Computed values

r²SCAN gives SrCaTi2Ge2O10 (space group P21) (at 600 K) a cubic-to-harmonic force ratio in percent at classical thermal displacements of 22, a % of heat-carrying phonon scattering from 4ph processes of 14 and a percentage of lattice thermal conductivity from wave-like tunnelling of 48. r²SCAN gives Ca3GeO (space group Pnma) (at 300 K) a cubic-to-harmonic force ratio in percent at classical thermal displacements of 15, a % of heat-carrying phonon scattering from 4ph processes of 14 and a percentage of lattice thermal conductivity from wave-like tunnelling of 16. r²SCAN gives FeMoGe (space group F-43m, cubic) (T/K = 300) a cubic-to-harmonic force ratio in percent at classical thermal displacements of 11, a % of heat-carrying phonon scattering from 4ph processes of 3 and a percentage of lattice thermal conductivity from wave-like tunnelling of 0.00. r²SCAN gives SnCrAgSe4 (space group Imma, orthorhombic) (T/K = 600) a cubic-to-harmonic force ratio in percent at classical thermal displacements of 27, a % of heat-carrying phonon scattering from 4ph processes of 18 and a percentage of lattice thermal conductivity from wave-like tunnelling of 13. r²SCAN predicts that Sr7HfB6O18 (space group R-3, rhombohedral) (T/K = 300) has a cubic-to-harmonic force ratio in percent at classical thermal displacements of 14, a % of heat-carrying phonon scattering from 4ph processes of 22 and a percentage of lattice thermal conductivity from wave-like tunnelling of 42. r²SCAN gives IrNb3 (space group Pm-3n, cubic) (T/K = 300) a cubic-to-harmonic force ratio in percent at classical thermal displacements of 10, a % of heat-carrying phonon scattering from 4ph processes of 5 and a percentage of lattice thermal conductivity from wave-like tunnelling of 2. r2SCAN+rVV10 gives MoV3S8 (space group Cm, monoclinic) (T/K = 300) a cubic-to-harmonic force ratio in percent at classical thermal displacements of 13, a % of heat-carrying phonon scattering from 4ph processes of 3 and a percentage of lattice thermal conductivity from wave-like tunnelling of 1. r²SCAN predicts that Cr3MnMg2S8 (space group R-3m, rhombohedral) (T/K = 600) has a cubic-to-harmonic force ratio in percent at classical thermal displacements of 24, a % of heat-carrying phonon scattering from 4ph processes of 10 and a percentage of lattice thermal conductivity from wave-like tunnelling of 9. r²SCAN gives PdSrF4 (space group I4/mcm, tetragonal) (T/K = 300) a cubic-to-harmonic force ratio in percent at classical thermal displacements of 21, a % of heat-carrying phonon scattering from 4ph processes of 9 and a percentage of lattice thermal conductivity from wave-like tunnelling of 5. r²SCAN predicts that FeGa3 (space group P42/mnm) (at 600 K) has a cubic-to-harmonic force ratio in percent at classical thermal displacements of 20, a % of heat-carrying phonon scattering from 4ph processes of 10 and a percentage of lattice thermal conductivity from wave-like tunnelling of 11. r²SCAN predicts that Nb4Sr5O15 (space group P-3c1, trigonal) (T/K = 300) has a cubic-to-harmonic force ratio in percent at classical thermal displacements of 15, a % of heat-carrying phonon scattering from 4ph processes of 12 and a percentage of lattice thermal conductivity from wave-like tunnelling of 38. r2SCAN+U predicts that Pt2NiMgO6 (space group Cmmm, orthorhombic) (T/K = 600) has a cubic-to-harmonic force ratio in percent at classical thermal displacements of 17, a % of heat-carrying phonon scattering from 4ph processes of 16 and a percentage of lattice thermal conductivity from wave-like tunnelling of 3. r²SCAN gives TlBS2 (space group R-3m) (at 300 K) a cubic-to-harmonic force ratio in percent at classical thermal displacements of 16, a % of heat-carrying phonon scattering from 4ph processes of 19 and a percentage of lattice thermal conductivity from wave-like tunnelling of 28. r2SCAN+U predicts that MnBa3Sb2O6 (space group P-3m1, trigonal) (T/K = 300) has a cubic-to-harmonic force ratio in percent at classical thermal displacements of 24, a % of heat-carrying phonon scattering from 4ph processes of 8 and a percentage of lattice thermal conductivity from wave-like tunnelling of 11. r²SCAN predicts that AgSrP (space group P63/mmc, hexagonal) (T/K = 300) has a cubic-to-harmonic force ratio in percent at classical thermal displacements of 21, a % of heat-carrying phonon scattering from 4ph processes of 17 and a percentage of lattice thermal conductivity from wave-like tunnelling of 2. r²SCAN gives huntite-type yttrium gallium borate (T/K = 300) a cubic-to-harmonic force ratio in percent at classical thermal displacements of 12, a % of heat-carrying phonon scattering from 4ph processes of 17 and a percentage of lattice thermal conductivity from wave-like tunnelling of 11. r2SCAN+rVV10 gives CrGeS3 (space group P21/m) (at 300 K) a cubic-to-harmonic force ratio in percent at classical thermal displacements of 17, a % of heat-carrying phonon scattering from 4ph processes of 13 and a percentage of lattice thermal conductivity from wave-like tunnelling of 1. r2SCAN+rVV10 predicts that In4AsP3 (space group Amm2) (at 300 K) has a cubic-to-harmonic force ratio in percent at classical thermal displacements of 18, a % of heat-carrying phonon scattering from 4ph processes of 30 and a percentage of lattice thermal conductivity from wave-like tunnelling of 0.00. r²SCAN predicts that orthorhombic lanthanum scandate (space group Pnma, orthorhombic) (T/K = 600) has a cubic-to-harmonic force ratio in percent at classical thermal displacements of 19, a % of heat-carrying phonon scattering from 4ph processes of 14 and a percentage of lattice thermal conductivity from wave-like tunnelling of 23. r²SCAN predicts that CuNdO2 (space group R-3m, rhombohedral) (T/K = 300) has a cubic-to-harmonic force ratio in percent at classical thermal displacements of 20, a % of heat-carrying phonon scattering from 4ph processes of 28 and a percentage of lattice thermal conductivity from wave-like tunnelling of 2. r²SCAN gives VCu3TeS3 (space group R3m, rhombohedral) (T/K = 600) a cubic-to-harmonic force ratio in percent at classical thermal displacements of 28, a % of heat-carrying phonon scattering from 4ph processes of 20 and a percentage of lattice thermal conductivity from wave-like tunnelling of 2. r²SCAN predicts that calcium nitride (space group Ia-3, cubic) (T/K = 600) has a cubic-to-harmonic force ratio in percent at classical thermal displacements of 22, a % of heat-carrying phonon scattering from 4ph processes of 5 and a percentage of lattice thermal conductivity from wave-like tunnelling of 26. r²SCAN gives Sr2SnO(PO4)2 (space group C2/c) (at 600 K) a cubic-to-harmonic force ratio in percent at classical thermal displacements of 19, a % of heat-carrying phonon scattering from 4ph processes of 28 and a percentage of lattice thermal conductivity from wave-like tunnelling of 49. r²SCAN gives Zr3O (space group R32, rhombohedral) (T/K = 300) a cubic-to-harmonic force ratio in percent at classical thermal displacements of 14, a % of heat-carrying phonon scattering from 4ph processes of 3 and a percentage of lattice thermal conductivity from wave-like tunnelling of 2.